Simulation summary

Task: estimate the r²SCAN + spin-orbit coupling result for Ni12PtSb3 (space group P4/mmm).
Answer: magnetic anisotropy constant 0.058 MJ/m³ and magnetic anisotropy energy 0.014 meV per magnetic atom

Task: estimate the r²SCAN + spin-orbit coupling result for Hf3TiFe4 (space group P4/mmm).
Answer: magnetic anisotropy constant 0.94 MJ/m³ and magnetic anisotropy energy 0.35 meV per magnetic atom

Task: estimate the r²SCAN + spin-orbit coupling result for Br2O2ScV (space group Pmm2).
Answer: magnetic anisotropy constant 0.055 MJ/m³ and magnetic anisotropy energy 0.039 meV per magnetic atom

Q: What does r²SCAN + spin-orbit coupling give for VCoNiIr (space group Pmmm)?
A: The magnetic anisotropy constant is 2.80 MJ/m³.

Q: What does r²SCAN + spin-orbit coupling give for Co2MoTi3 (space group P4/mmm)?
A: The magnetic anisotropy constant is 0.062 MJ/m³ and the magnetic anisotropy energy is 0.016 meV per magnetic atom.

Q: What does r²SCAN + spin-orbit coupling give for full-Heusler Co2ScSn?
A: The magnetic anisotropy constant is -0.58 MJ/m³ and the magnetic anisotropy energy is -0.11 meV per magnetic atom.

Task: estimate the r²SCAN + spin-orbit coupling result for Fe2NbSc (space group Fm-3m).
Answer: magnetic anisotropy constant 0.030 MJ/m³ and magnetic anisotropy energy 0.0056 meV per magnetic atom

Task: estimate the r²SCAN + spin-orbit coupling result for AlMn2Pt9 (space group P4/mmm).
Answer: magnetic anisotropy constant 0.34 MJ/m³ and magnetic anisotropy energy 0.19 meV per magnetic atom

Task: estimate the r²SCAN + spin-orbit coupling result for CuNi2 (space group I4/mmm).
Answer: magnetic anisotropy constant -1.15 MJ/m³ and magnetic anisotropy energy -0.12 meV per magnetic atom

Q: What does r²SCAN + spin-orbit coupling give for Ir3Ni13 (space group Amm2)?
A: The magnetic anisotropy constant is 0.22 MJ/m³ and the magnetic anisotropy energy is 0.016 meV per magnetic atom.

Q: What does r²SCAN + spin-orbit coupling give for Co3Zn5 (space group Fmmm)?
A: The magnetic anisotropy constant is 0.92 MJ/m³ and the magnetic anisotropy energy is 0.19 meV per magnetic atom.

Task: estimate the r²SCAN + spin-orbit coupling result for C6H8MnO4S2 (space group P2_12_12).
Answer: magnetic anisotropy constant 0.0038 MJ/m³ and magnetic anisotropy energy 0.0049 meV per magnetic atom

In the lab, FePd (L1_0) shows a magnetic anisotropy constant of 1.8 MJ/m³ (298 K, uniaxial constant Ku).
Task: estimate the r²SCAN + spin-orbit coupling result for FePd (iron palladium) (space group P4/nmm).
Answer: magnetic anisotropy constant 0.67 MJ/m³, magnetic anisotropy energy 0.12 meV per magnetic atom, magnetic anisotropy field 1.2 T, magnetic hardness parameter 0.64 and bound on the energy product 416 kJ/m³

Task: estimate the r²SCAN + spin-orbit coupling result for Fe3Ga4Sc2 (space group Fmmm).
Answer: magnetic anisotropy constant 0.20 MJ/m³, magnetic anisotropy energy 0.057 meV per magnetic atom, magnetic anisotropy field 1.2 T, magnetic hardness parameter 1.16 and bound on the energy product 37 kJ/m³

Task: estimate the r²SCAN + spin-orbit coupling result for Gd2Hf2O7 (gadolinium hafnate) (space group C2/m).
Answer: magnetic anisotropy constant 0.088 MJ/m³ and magnetic anisotropy energy 0.050 meV per magnetic atom

Q: What does r²SCAN + spin-orbit coupling give for TiTe (titanium monotelluride) (space group Pnma)?
A: The magnetic anisotropy constant is 0.10 MJ/m³ and the magnetic anisotropy energy is 0.029 meV per magnetic atom.

Q: What does r²SCAN + spin-orbit coupling give for B2Fe2Nb (space group I4/mmm)?
A: The magnetic anisotropy constant is -0.11 MJ/m³ and the magnetic anisotropy energy is -0.017 meV per magnetic atom.

Q: What does r²SCAN + spin-orbit coupling give for FeLuO6Te (space group P-31c)?
A: The magnetic anisotropy constant is 0.037 MJ/m³ and the magnetic anisotropy energy is 0.025 meV per magnetic atom.

Task: estimate the r²SCAN + spin-orbit coupling result for C26H32Cl2MnN4O2 (space group P-1).
Answer: magnetic anisotropy constant 0.0073 MJ/m³ and magnetic anisotropy energy 0.027 meV per magnetic atom

Q: What does r²SCAN + spin-orbit coupling give for NiRh4ZnAl2 (space group P4/mmm)?
A: The magnetic anisotropy constant is -0.22 MJ/m³ and the magnetic anisotropy energy is -0.15 meV per magnetic atom.

Task: estimate the r²SCAN + spin-orbit coupling result for Fe8NbW3 (space group P3m1).
Answer: magnetic anisotropy constant -3.83 MJ/m³ and magnetic anisotropy energy -0.47 meV per magnetic atom

Q: What does r²SCAN + spin-orbit coupling give for Co6Hf5Sc (space group Immm)?
A: The magnetic anisotropy constant is 0.27 MJ/m³ and the magnetic anisotropy energy is 0.054 meV per magnetic atom.

Task: estimate the r²SCAN + spin-orbit coupling result for F6MgRe (space group R-3).
Answer: magnetic anisotropy constant -2.81 MJ/m³ and magnetic anisotropy energy -1.8 meV per magnetic atom

Task: estimate the r²SCAN + spin-orbit coupling result for AgMnPd6 (space group P4/mmm).
Answer: magnetic anisotropy constant -0.14 MJ/m³ and magnetic anisotropy energy -0.11 meV per magnetic atom

Task: estimate the r²SCAN + spin-orbit coupling result for Sc2Fe2Ga (space group Immm).
Answer: magnetic anisotropy constant 0.15 MJ/m³ and magnetic anisotropy energy 0.040 meV per magnetic atom

Q: What does r²SCAN + spin-orbit coupling give for CrIr6Mo (space group P-6m2)?
A: The magnetic anisotropy constant is -5.42 MJ/m³ and the magnetic anisotropy energy is -3.8 meV per magnetic atom.

Q: What does r²SCAN + spin-orbit coupling give for C2Mn4SnZn (space group P-6m2)?
A: The magnetic anisotropy constant is 0.093 MJ/m³ and the magnetic anisotropy energy is 0.014 meV per magnetic atom.

Task: estimate the r²SCAN + spin-orbit coupling result for CoMn3 (space group P4/mmm).
Answer: magnetic anisotropy constant -0.67 MJ/m³ and magnetic anisotropy energy -0.054 meV per magnetic atom

Q: What does r²SCAN + spin-orbit coupling give for Cu2MnTe4Zn (space group I-42m)?
A: The magnetic anisotropy constant is 1.74 MJ/m³ and the magnetic anisotropy energy is 2.3 meV per magnetic atom.

Q: What does r²SCAN + spin-orbit coupling give for C36 Fe2Hf?
A: The magnetic anisotropy constant is -0.17 MJ/m³ and the magnetic anisotropy energy is -0.023 meV per magnetic atom.

Task: estimate the r²SCAN + spin-orbit coupling result for Cl10K4Mn3 (space group I4/mmm).
Answer: magnetic anisotropy constant 0.0011 MJ/m³ and magnetic anisotropy energy 0.0010 meV per magnetic atom

Task: estimate the r²SCAN + spin-orbit coupling result for NiPd2Cu (space group P4/mmm).
Answer: magnetic anisotropy constant -1.09 MJ/m³ and magnetic anisotropy energy -0.36 meV per magnetic atom